Calculations on an ordered monolayer of the amine C10H6F17N (R-NH2 → RNH2*, R = 1H,1H,2H,2H-perfluorodecyl) on adsorbate-free Ni(111) surface (areal density 2.75 nm⁻², 1-molecule supercell) with BEEF-vdW on rev-vdW-DF2 geometries (remark: not checked against measurements) yield a reaction energy per molecule (from the uncoated surface and the gas, negative if favourable) of -1.50 eV and a work function of the uncoated surface of 5.28 eV. Calculations on B on Ga's site next to interstitial N in wurtzite GaN (P63mc) (charge +3, Cs symmetry, local vibrational mode: the 6th highest of 13) with DFT (r2SCAN) (remark: may lie within the host's longitudinal optical band) yield an angle of the motion from the c axis (for the defect's N) of 33 degrees. Calculations on vacancy-assisted Mg migration in ZrC (Fm-3m, No. 225) (on the Zr sublattice, in a pair with one Zr vacancy) with RPBE on r2SCAN geometries (remark: not checked against measurements) yield a solute-vacancy binding energy (positive if they attract) of 2.09 eV. Calculations on Zn-site vanadium in ZnO (1 × 10^20 defects per cm^3, each with charge +1 and 2 unpaired electrons, no phonon scattering by free carriers) with HSE06 (partly with r2SCAN force constants) + T-matrix and Boltzmann transport (remark: the same calculation in r2SCAN missed its lab check on dopants that give free carriers; the defect's scattering is probably a little low; leaves out scattering by the defect's spin or reorientation) yield a mean phonon-defect scattering rate (1.5 THz) of 0.39 ns⁻¹, a mean phonon-defect scattering rate (2 THz) of 1.1 ns⁻¹, a mean phonon-defect scattering rate (3 THz) of 13 ns⁻¹ and a mean phonon-defect scattering rate (4 THz) of 12 ns⁻¹. Calculations on a Zn atom (bonded to 4 O; 2.41 Å from the defect) at an O vacancy holding one H (charge +1; as H on metal; the missing O was bonded to 1 Ga and 3 Zn; nearest metals Zn at 1.8 Å, Zn at 1.9 Å, Zn at 2.8 Å, Ga at 3.0 Å and Zn at 3.2 Å) in amorphous Ga-Zn-O with Ga:Zn = 1:2 with LAK on r2SCAN geometries (remark: such values missed their lab check; a learned potential made the glass; includes a lasting rearrangement of the glass) yield a quadrupole coupling C_Q of ⁶⁷Zn of 43.5 MHz. With hybrid DFT (HSE06), we obtain for the molecular O2 interstitial defect in amorphous GaZnO (Ga/Zn = 5/1) (mean over sites beside voids) (remark: a learned potential made the glass; not checked against measurements, and a related check on crystals missed) a transition level below conduction band (0/-2) of 1.00 eV, a transition level below conduction band (0/-1) of 1.12 eV and a transition level below conduction band (-1/-2) of 0.89 eV. With rev-vdW-DF2, we obtain for a bilayer of GaSe-type GaInS2 (S-In-Ga-S from the bottom) on GaSe in AbbA CaaC stacking (stacking written from the bottom layer up, anion sites capitalized, lattice mismatch fully accommodated by strain) (remark: not checked against measurements) a valence band maximum relative to the vacuum above of -5.649 eV and a conduction band minimum relative to the vacuum above of -4.604 eV. With B3LYP-D4/C-PCM with 12 explicit outer waters, we obtain for [Mn(C6H5O2)(H2O)4]+ in water (octahedral, sextet, ligand bound by 1 phenolic O and 1 phenolic OH, protonated at coordinated phenolic O; ligand, in any protonation state: catecholate) a mean bond length from Mn to the ligand's phenolic O of 2.123 Å, a mean bond length from Mn to the ligand's phenolic OH of 2.246 Å, a mean bond length from Mn to water of 2.248 Å, a number of hydrogen bonds donated to the outer waters of 9 and a number of hydrogen bonds accepted from the outer waters of 6. With r2SCAN ΔSCF on r2SCAN+rVV10 geometries, we obtain for an O atom (in a molecule with no bond to the surface; bonded to C and Hf) of intact adsorbed Hf(MeCp)2Me(OMe) on a-SiO2 (4.1 Si-CH3/nm²) (0.69 nm⁻² coverage) (remark: its lab check passed, but had no case like this; one small patch, and a learned potential made the glass) a final-state (screening) part of the O 1s shift (relative to the substrate's own line) of -0.72 eV. Calculations on the reaction NiCp2* → Ni(Cp)* + (Cp)* on Ni/Si-terminated NiSi(111) precovered with 1.3 (Cp) per nm² (slab area 1.54 × 10⁻¹⁴ cm² per cell) with optB88-vdW//rev-vdW-DF2 (remark: the same calculation in rev-vdW-DF2 missed its lab check on clean surfaces' barriers; the saddle is mainly another motion than the bond's breaking) yield an activation barrier from the adsorbed reactant of 0.93 eV. Calculations on c-[C(CHCH2)CH(O)CHCHCH]* + O* → c-[C(CHCH)CH(O)CHCHCH]* + OH* on Rh(100) with rev-vdW-DF2 (remark: not checked against measurements) yield a reaction energy (each species adsorbed separately) of -0.02 eV. With r2SCAN on r2SCAN+rVV10 geometries, we obtain for a Si atom (in ClH2Si; bonded to 2 H and Cl, and to Au of the surface) of the adsorbed product of the step SiH2Cl2 → SiH2Cl* + Cl* on bare Au(111) slab (0.86 nm⁻² coverage) (remark: the real surface's full reconstruction is left out; the product may have lower forms) a Bader charge of Si (ground state) of 2.44 e, a Bader charge of Si (with the core hole, counting its charge) of 1.40 e and an adsorbate's gain of Bader electrons with the core hole (which overstates the charge transfer) of 1.12. With RPBE on rescaled r2SCAN geometries, we obtain for a suspended 0.48 nm diameter [110]-oriented nanowire of ZrAl3 (I4/mmm, No. 139) (D0_23, 6-atom axial repeat (Al4Zr2)) (remark: this method missed its lab check on elements' work functions) a work function of 3.83 eV. Calculations on an unsupported (010) film with a thickness of 1.24 nm, made of TiSi2 (Fddd, No. 70) (cell setting a shortest and c longest, 18 layers thick, Si termination top and bottom with the cut 0.72 Å above the next Ti layer, ordered adsorbed N at 4.9 nm⁻² on the top side only, 300 K, current flowing along [100], decomposed by projecting onto atomic spheres) with DFT (r2SCAN) (remark: partly reconstructed from the ideal cut) yield a share of the ballistic conductance (layer 18 from the top, Si) of 3.0 %. Calculations on water-induced Ge–Ge bond scission in the Ge(GeH3)(OH)2-GeH3 cluster model of germanium in aqueous solution (direct path (no adduct), 1 extra explicit water, pure water) with PBE0-D3(BJ)/SMD//B3LYP-D4 (remark: this method missed its lab check) yield a Gibbs energy of the reactant complex relative to the separated reactants (25 °C) of 11.0 kJ/mol, a Gibbs energy of the transition state relative to the separated reactants (Ge-O forms, Ge-Ge breaks and H transfer, 25 °C) of 152.0 kJ/mol and a Gibbs energy of the product complex relative to the separated reactants (25 °C) of 14.5 kJ/mol. Calculations on a Zn atom (bonded to 4 O; 3.89 Å from the defect) at interstitial H (charge -1; as H on metal; nearest metals Zn at 1.7 Å, Zn at 1.7 Å, Zn at 1.7 Å, Zn at 3.3 Å and Zn at 3.4 Å) in amorphous In-Zn-O with In:Zn = 1:5 with HSE06 on r2SCAN geometries (remark: such values missed their lab check; a learned potential made the glass; usually not the lowest form at this charge) yield a quadrupole coupling C_Q of ⁶⁷Zn of -19.1 MHz.